TiZrNTe2 (space group R3m), sheet, 2 layers
functional: PBE+D3(BJ)
calculated VBM–CBM gap: 0.00 eV

Ag3Sb (space group Pmm2), neutral Ag vacancy (site 1 of 3), 32-atom cell
functional: DFT-PBE
electronic DOS in a window of about ±0.4 eV centered on the Fermi energy: 0.318 states/eV per atom

MgZnSe2 (space group R-3m), neutral Se interstitial, 28-atom cell, from the pure elements
functional: DFT-PBEsol
energy of formation: 1.58 eV

HgZnSeSO8 (space group No. 6), neutral hydrogen at an interstitial site, 24-atom simulation cell, with respect to the elemental phases
functional: DFT-PBEsol
energy of formation: -0.20 eV

GeSi5N8 (space group No. 6)
functional: optB88-vdW
calculated largest spacing between adjacent energy levels near the Fermi level: 4.138 eV
calculated HOMO-LUMO energy gap ΔE_HL: 4.138 eV

KAgBr2 (space group No. 164)
functional: PBE+D3
m_e*: 0.30 m0

Rb2S3 (space group No. 36), (100) surface plane, film thickness 14.7 Å
functional: DFT-PBE
IP: 4.45 eV

α-quartz GeO2, (0001) surface plane, film thickness 7.6 Å
functional: DFT-PBEsol
IP: 8.24 eV

TiWAl6 (space group No. 123), molybdenum at the tungsten position, on 1 of 4 sublattice sites
functional: AM05
electronic DOS in a window of about ±0.4 eV centered on the Fermi energy: 0.366 states/eV per atom

In4Ga2Se5S (space group Cm), sheet, 2 layers
functional: PBE+D3(BJ)
harmonic average of the effective mass of holes over crystal directions: 2.554 m0

C15 Mg2Pr, neutral magnesium-on-praseodymium antisite defect, 24-site supercell, μ_Mg at the Mg-rich limit
functional: DFT-PBE
remark: doubtful
energy of formation: 0.35 eV

orthorhombic perovskite SrZrO3 (space group No. 62), (001) surface plane, film thickness 8.6 Å
functional: DFT-r2SCAN
electron affinity χ: 1.97 eV